formula & space group & case & functional & remark & result \\
\hline
SrPbWO6 & #149 & - & DFT-r2SCAN & - & formation energy -2.1 eV per atom \\
Cd2Zn3Se2Te3 & R3m & - & DFT-PBEsol & - & shear modulus (Hill average) 19.31 GPa; Young's modulus (Hill average) 51.31 GPa; elastic constant C11 78.97 GPa; elastic constant C12 35.17 GPa; elastic constant C13 32.35 GPa \\
Ta2Pb & I4/mmm & -1.2% biaxial strain in the (110) plane & DFT-r2SCAN & - & volume 19 Å³ per atom \\
YNi3Si2 & #65 & - & DFT-PBEsol & - & phonon-limited resistivity at 300 K 17 μΩ cm \\
TiRhZn & #99 & - & DFT-HSE06 & - & density of states within about 0.2 eV of the Fermi level 0.208 states/eV per atom \\
CaTeF6 & #225 & - & DFT-PBEsol & - & elastic constant C44 6.96 GPa; Poisson's ratio (Hill average) 0.334 \\
CoPt5Ni2 & #139 & - & EAM (force field) & - & volume 13 Å³ per atom \\
ScZr4Sn & Cmmm & - & DFT-PBEsol & - & bulk modulus 91 GPa \\
CuAl3As2Se2 & P-4m2 & - & SevenNet-0 (machine-learned potential) & - & formation energy -0.6 eV per atom \\
NiBiTe & #31 & - & DFT-PBEsol & without LO-TO splitting & highest zone-center phonon 210 cm⁻¹ \\
K2NbRuO6 & #225 & - & DFT-r2SCAN & - & electron-phonon coupling constant λ 0.214; electrons' mean free path at 300 K 6.989 nm \\
InZn2 & #166 & - & MACE-MPA-0 (machine-learned potential) & - & volume 22 Å³ per atom \\